We ran optB86b-vdW on Fe2GaNi inverse Heusler alloy and found that its density of states N(E) averaged over approximately E_F ± 0.4 eV is 0.701 states/eV per atom, its spin polarization around the Fermi energy is -26.10 % and its largest single-site spin moment (m_max) is 2.560 μB. We ran vdW-DF3-opt1 on Ga2NNi6 [Fm-3m, No. 225] and found that its density of states N(E) averaged over approximately E_F ± 0.4 eV is 0.642 states/eV per atom. We ran r2SCAN on Ga2Pt2ScZn2 [R-3m, No. 166] and found that its density of states N(E) averaged over approximately E_F ± 0.2 eV is 0.438 states/eV per atom. When neutral Vac_Ni (site 2 of 4) in Al6CoNi4Rh [Pmm2, No. 25] (vs. pure elements, 24 atoms/cell) is calculated with r²SCAN+rVV10 (remark: doubtful: it includes the strain energy of another functional's geometry), the formation enthalpy is 1.00 eV. We ran MVS on a (100)-oriented Al4As3InSb2 surface [C2, No. 5] (14.1 Å slab) and found that its valence band maximum below the vacuum level is 5.45 eV. We ran r²SCAN+SOC on Se_N (next to 3 Hf and 3 Zr) in Hf3N8TiZr4 [R-3m, No. 166] (1-in-16 replacement) (remark: doubtful: it includes the strain energy of another functional's geometry) and found that its substitution energy E_sub is 5.06 eV. When Sb substituting for As in Rh2Ni2AsP [P4mm] (1 in 4) is calculated with MS1, the density of states N(E) averaged over approximately E_F ± 0.4 eV is 0.212 states/eV per atom. We ran rMS-RPBEl on Se_P (site 2 of 3) in Ga4NP3 [R3m, No. 160] (1-in-12 replacement) (remark: doubtful: it includes the strain energy of another functional's geometry) and found that its substitution energy E_sub is 0.06 eV. When Se_As (next to 4 In) in As3Ga3In4Sb4 [P1, No. 1] (1-in-6 replacement) is calculated with PBEsol (remark: doubtful), the substitution energy E_sub is -0.24 eV. We ran r²SCAN+SOC on neutral Vac_Ag in AgAu6Zr [C2/m, No. 12] (vs. pure elements, 32 atoms/cell) (remark: doubtful: it includes the strain energy of another functional's geometry) and found that its formation enthalpy is 0.86 eV. When AgAu3Rh2Zn6 [I4mm, No. 107] is calculated with PBEsol, the calculated band gap is 0.00 eV. When Zr_Sr (site 3 of 3) in CaO9Ru2Sr3 [P21/c, No. 14] (1-in-12 replacement) is calculated with r2SCAN (remark: not the ground state), the unit cell dimension a is 13.90 Å, the cell parameter along the b axis is 5.749 Å, the c-axis lattice parameter is 9.800 Å, the average distance from the dopant site to its 8 nearest neighbors is 2.377 Å and the ΔV/V (per-atom volumes) is -1.151 %.